Computed values

formula	space group	system	method	remark	E_vac − EF [eV]
MgIr₄(110) surface	I4/m	film thickness 4.3 Å	r2SCAN meta-GGA	-	4.7
FePt4Pd	-	(101) film, about 11 Å thick, with Au for the outermost Pt	HSE06 hybrid DFT	doubtful	5.0